Calculated properties

Within DFT (r2SCAN), Ba35GeO36 (space group P3m1, No. 156) is found to have a magnetic moment of 0.00 μB/atom.

GeHgNa2O4 (space group Pmn2_1, No. 31) was studied in DFT (r2SCAN), where its magnetic moment equals 0.00 μB/atom.